Calculated properties

When a neutral O vacancy (site 5 of 5) in Lu2Si2O7 [P21/m] (44-atom cell, from the pure elements) is calculated with GGA-PBEsol, the formation energy is 5.83 eV.
We ran PET-OMat-S (machine-learned potential) on a neutral Ta-site vacancy (V_Ta) (next to 2 Ir and 6 Mo) in orthorhombic IrMo₃Ta₄ [Pmmm] (pure-element reservoirs, 32-atom supercell) and found that its formation energy is 4.07 eV.
When neutral Zn on the Cd site (Zn_Cd) (next to 4 S) in rhombohedral Zn₅Cd₂S₆Se [R3m] (pure-element reservoirs, 42-atom supercell) is calculated with r2SCAN+rVV10, the formation energy is -0.53 eV.
When a neutral Ir-site vacancy (V_Ir) in tetragonal IrFe₇ [I4/mmm] (Ir-rich case, periodic cell with 32 atoms) is calculated with LDA (remark: doubtful: it includes the strain energy of another functional's geometry), the formation energy is 3.23 eV.
We ran r2SCAN+SOC on a neutral Y self-interstitial (Yᵢ) in trigonal Ga₂PdY₃Mg₃ [P31m] (pure-element reservoirs, 27-atom supercell) (remark: doubtful: it includes the strain energy of another functional's geometry) and found that its formation energy is 2.85 eV.
When a neutral Co-site vacancy (V_Co) in cubic CoIrSc₂ [Fm3̄m] (pure-element reservoirs, 32-atom supercell) is calculated with r²SCAN, the formation energy is 0.81 eV.
When a neutral O self-interstitial (Oᵢ) in trigonal actinium(III) oxide [P3̄m1] (Ac-rich case, periodic cell with 30 atoms) is calculated with GGA-PBEsol, the formation energy is 5.80 eV.
When neutral H at an interstitial site (Hᵢ) in monoclinic Pt₇Nb [C2/m] (Pt-rich case, periodic cell with 32 atoms) is calculated with MACE-MPA-0 (machine-learned potential), the formation energy is 0.38 eV.